First-principles data

shorted thin-film capacitor of wurtzite-structured Al0.67Sc0.33N(0001) with Ti-terminated TiN(111) as top and bottom electrodes, 8 cation planes thick, ordered alloy with zigzag chains of the minority cation, rock-salt TiN strained to the film, abrupt single-domain model, Pt replacing the metal in the electrode's first plane at the top interface, P pointing away from the top interface by RPBE on r2SCAN+rVV10 geometries (remark: not checked against measurements; the electrode is strained by up to 5.6%; an electrode reconstructed) => shift in the top-interface electron SBH from the unmodified interface's 0.86 eV